amorphous Ga-Zn-O with Ga:Zn = 2:1, O atom (neighbours Ga at 1.85 Å (which has 5 O), Zn at 1.88 Å (4 O), Zn at 1.95 Å (4 O)), defect-free, quenched sample 7 by r2SCAN (remark: not checked against measurements; a learned potential made the glass) -> initial-state O 1s binding-energy shift (relative to its element's mean in the defect-free film) -0.72 eV
In-Ga-Zn oxide (amorphous, 10:1:1 metal atomic ratio), O atom (bonded to 3 In and 1 Ga; 3.47 Å from the defect) at interstitial H (charge -1; as H on metal; nearest metals In at 1.7 Å, Zn at 2.2 Å, Ga at 3.0 Å, In at 3.1 Å and In at 3.5 Å) by r2SCAN (remark: not checked against measurements; a learned potential made the glass; usually not the lowest form at this charge; includes a lasting rearrangement of the glass; without the cell's charged background, about 0.2 eV higher per unit of positive charge; with the core hole its sign may differ) -> initial-state O 1s binding-energy shift (relative to its element's mean in the defect-free film) 0.07 eV, initial-state O 1s binding-energy shift (relative to the same atom without the defect) 0.18 eV
amorphous InGaZnO4 (a-InGaZnO4), O atom (bonded to 2 Ga and 1 Zn; 3.84 Å from the defect) at an O vacancy with one H 3.5 Å away (charge -1; as H on metal; the missing O was bonded to 3 In and 1 Ga; the metals nearest to the vacant site are In at 1.6 Å, In at 1.8 Å, In at 2.2 Å, Zn at 3.5 Å and Ga at 3.6 Å) by r2SCAN (remark: not checked against measurements; a learned potential made the glass; metals trap two of the electrons, and in HSE06 such forms are almost never as stable as charge +1; without the cell's charged background, about 0.2 eV higher per unit of positive charge; with the core hole its sign may differ) -> initial-state O 1s binding-energy shift (relative to its element's mean in the defect-free film) 0.47 eV, initial-state O 1s binding-energy shift (relative to the same atom without the defect) 0.04 eV
In-Ga-Zn oxide (amorphous, 3:1:2 metal atomic ratio), O atom (bonded to 1 In, 1 Ga and 2 Zn; 2.47 Å from the defect) at interstitial H (charge -1; as H on metal; nearest metals In at 1.9 Å, In at 2.0 Å, Zn at 2.3 Å, Zn at 2.8 Å and In at 3.2 Å) by r2SCAN (remark: not checked against measurements; a learned potential made the glass; usually not the lowest form at this charge; without the cell's charged background, about 0.2 eV higher per unit of positive charge; with the core hole its sign may differ) -> initial-state O 1s binding-energy shift (relative to its element's mean in the defect-free film) 0.26 eV, initial-state O 1s binding-energy shift (relative to the same atom without the defect) -0.19 eV
amorphous Ga-Zn oxide (Ga:Zn = 1:1), O atom (bonded to 1 Ga and 3 Zn; to 1 Ga and 2 Zn without the defect; 2.97 Å from the defect) at interstitial H (charge -1; as H on metal; nearest metals Zn at 1.6 Å, Zn at 1.8 Å, Ga at 3.1 Å, Ga at 3.2 Å and Zn at 3.3 Å) by r2SCAN (remark: not checked against measurements; a learned potential made the glass; usually not the lowest form at this charge; without the cell's charged background, about 0.2 eV higher per unit of positive charge; with the core hole its sign may differ) -> initial-state O 1s binding-energy shift (relative to its element's mean in the defect-free film) -0.23 eV, initial-state O 1s binding-energy shift (relative to the same atom without the defect) 0.34 eV
In-Ga-Zn oxide (amorphous, 1:4:1 metal atomic ratio), O atom (bonded to 2 Ga and 1 Zn; 2.95 Å from the defect) at an O vacancy holding one H (charge +1; as H on metal; the missing O was bonded to 1 In, 1 Ga and 2 Zn; nearest metals Zn at 1.9 Å, Zn at 1.9 Å, In at 2.2 Å, Ga at 2.5 Å and Ga at 3.6 Å) by r2SCAN (remark: not checked against measurements; a learned potential made the glass; without the cell's charged background, about 0.2 eV higher per unit of positive charge; with the core hole its sign may differ) -> initial-state O 1s binding-energy shift (relative to its element's mean in the defect-free film) 0.21 eV, initial-state O 1s binding-energy shift (relative to the same atom without the defect) 0.12 eV
amorphous In-Zn oxide (In:Zn = 2:1), O atom (bonded to 2 In and 2 Zn; 3.27 Å from the defect) at an O vacancy (charge 0; the missing O was bonded to 3 In; nearest metals In at 1.6 Å, In at 2.0 Å, In at 2.4 Å, Zn at 3.1 Å and In at 3.5 Å) by r2SCAN (remark: not checked against measurements; a learned potential made the glass; with the core hole its sign may differ) -> initial-state O 1s binding-energy shift (relative to its element's mean in the defect-free film) 0.33 eV, initial-state O 1s binding-energy shift (relative to the same atom without the defect) 0.13 eV
amorphous In-Ga-O with In:Ga = 2:1, O atom (neighbours Ga at 1.86 Å (which has 4 O), In at 2.25 Å (5 O), In at 2.35 Å (6 O), In at 2.41 Å (6 O); 2.4 Å from the defect) at an O vacancy (charge 0; the missing O was bonded to 1 In and 2 Ga; nearest metals Ga at 1.7 Å, Ga at 2.0 Å, In at 2.4 Å, In at 2.9 Å and Ga at 3.7 Å) by r2SCAN (remark: not checked against measurements; a learned potential made the glass; it may ionize in a larger cell; with the core hole its sign may differ) -> initial-state O 1s binding-energy shift (relative to its element's mean in the defect-free film) 0.43 eV, initial-state O 1s binding-energy shift (relative to the same atom without the defect) 0.49 eV